First-principles data

r2SCAN predicts that the (110) face of MgCu2SiSe4 (Pmn2_1, no. 31) (outermost layer MgSe, subsurface CuSe) has a tensile surface stress averaged over directions of -0.3 N/m.
r2SCAN gives the (011) face of monophosphate tungsten bronze W4O14P (outermost layer 2 O, subsurface 2 O and W2O2) a tensile surface stress averaged over directions of -0.9 N/m.
r2SCAN predicts that the (110) face of V5As3 (I4/mcm, no. 140) (outermost layer a half-occupied layer of As, subsurface 2 V) has a tensile surface stress averaged over directions of 2.3 N/m.
r2SCAN gives the (110) surface of Sc3MgO (Pm-3m) (ending in half a plane of Sc over ScMgO) a tensile surface stress averaged over directions of 0.6 N/m.
r2SCAN+rVV10 gives the (001) face of cesium europium tribromide (Pnma, no. 62) (outermost layer 2 Br, subsurface Br) a tensile surface stress averaged over directions of 0.0 N/m.
r2SCAN predicts that the (111) face of Rh2CdO4 (Fd-3m, no. 227) (outermost layer a half-occupied layer of Rh, subsurface Cd) has a tensile surface stress averaged over directions of -0.8 N/m.
r2SCAN predicts that the (001) face of Pt2PdY (P4/mmm, no. 123) (outermost layer a half-occupied layer of Pt, subsurface YPd) has a tensile surface stress averaged over directions of 0.5 N/m.
r2SCAN predicts that the (100) face of PtTm2 (Pnma, no. 62) (outermost layer Tm, subsurface Tm and Pt) has a tensile surface stress averaged over directions of 2.2 N/m.
r2SCAN predicts that the (011) face of IrBi3O7 (Cmcm, no. 63) (outermost layer O, subsurface 2 O) has a tensile surface stress averaged over directions of -0.2 N/m.
r2SCAN predicts that the (10-11) face of ordered Zr0.5Ti0.5N (R-3m, no. 166) (outermost layer a half-occupied layer of Ti, subsurface N) has a tensile surface stress averaged over directions of 0.2 N/m.
r2SCAN gives the (111) face of double perovskite barium magnesium rhenium oxide (outermost layer a half-occupied layer of Mg, subsurface BaO3) a tensile surface stress averaged over directions of -1.1 N/m.
r2SCAN predicts that the (010) face of MoBiO4 (Cmcm, no. 63) (outermost layer a half-occupied layer of O, subsurface MoO) has a tensile surface stress averaged over directions of -2.3 N/m.
r2SCAN gives the (0001) face of IrGe4 (P3_121, no. 152) (outermost layer a half-occupied layer of Ge, subsurface Ge) a tensile surface stress averaged over directions of 1.0 N/m.
r2SCAN predicts that the (0001) face of Ta3NiS6 (P6_322, no. 182) (outermost layer a half-occupied layer of Ni, subsurface 3 S) has a tensile surface stress averaged over directions of -0.3 N/m.
r2SCAN predicts that the (100) surface of CuIn2PS2 (I-4m2) (ending in CuIn2PS2 over CuIn2PS2) has a tensile surface stress averaged over directions of 0.3 N/m.
r2SCAN gives the (0001) face of ordered Hf0.25Zr0.75N (R-3m, no. 166) (outermost layer a half-occupied layer of Hf, subsurface N) a tensile surface stress averaged over directions of 0.3 N/m.
r2SCAN predicts that the (10-10) face of Mn2Ta Laves phase (outermost layer a half-occupied layer of Mn, subsurface 2 Mn and 2 Ta) has a tensile surface stress averaged over directions of 2.2 N/m.
r2SCAN predicts that the (10-10) face of NiAs-type aluminum monophosphide (P6_3/mmc, no. 194) (outermost layer a half-occupied layer of Al, subsurface P) has a tensile surface stress averaged over directions of -2.4 N/m.
r2SCAN predicts that the (101) face of TaScGe (P4/nmm, no. 129) (outermost layer Ge, subsurface Ta) has a tensile surface stress averaged over directions of 1.5 N/m.
r2SCAN predicts that the (110) face of RuMnO4 (I4_1md, no. 109) (outermost layer 2 O, subsurface MnRu) has a tensile surface stress averaged over directions of 1.0 N/m.
r2SCAN gives the (111) surface of IrO2 (Pa-3) (ending in 3 O over O) a tensile surface stress averaged over directions of 2.3 N/m.
r2SCAN+rVV10 gives the (110) face of SnGa2MgAs4 (I-42m, no. 121) (outermost layer a half-occupied layer of Ga2As2, subsurface MgSnAs2) a tensile surface stress averaged over directions of 0.6 N/m.
r2SCAN predicts that the (001) face of YB2C2 (P4/mbm, no. 127) (outermost layer a half-occupied layer of Y, subsurface B2C2) has a tensile surface stress averaged over directions of 1.4 N/m.
r2SCAN+U+rVV10 predicts that the (100) face of Mn(H2PO4)2·2H2O (P2_1/c, no. 14) (outermost layer a half-occupied layer of O, subsurface H) has a tensile surface stress averaged over directions of 0.8 N/m.
r2SCAN gives the (010) surface of BaRh2Si9 (C2/c) (ending in half a plane of Si over Ba) a tensile surface stress averaged over directions of 1.2 N/m.
r2SCAN gives the (100) surface of SrSc2S4 (Pnma) (ending in Sr over S) a tensile surface stress averaged over directions of -0.2 N/m.
r2SCAN+rVV10 predicts that the (001) face of C12H8Ca2O6 (P2_1/c, no. 14) (outermost layer H2O (out of C2H2O), subsurface CaC2H, C, 2 C (out of C2H2O) and CO2) has a tensile surface stress averaged over directions of 0.2 N/m.
r2SCAN predicts that the (31-1) face of In2Co3O8 (C2/m, no. 12) (outermost layer 2 O, subsurface Co) has a tensile surface stress averaged over directions of 2.3 N/m.
r2SCAN predicts that the (100) face of β-antimony(III,V) oxide (C2/c, no. 15) (outermost layer a half-occupied layer of Sb, subsurface O) has a tensile surface stress averaged over directions of -1.6 N/m.
r2SCAN gives the (110) face of NiZn2O4 (Imma, no. 74) (outermost layer a half-occupied layer of Zn, subsurface ZnNiO4) a tensile surface stress averaged over directions of 1.9 N/m.
r2SCAN predicts that the (001) surface of TbFe2Si2 (I4/mmm) (ending in half a plane of Tb over Si) has a tensile surface stress averaged over directions of 1.8 N/m.
r2SCAN gives the (100) face of NbTiC2 (P4/mmm, no. 123) (outermost layer a half-occupied layer of NbC, subsurface TiC) a tensile surface stress averaged over directions of 0.8 N/m.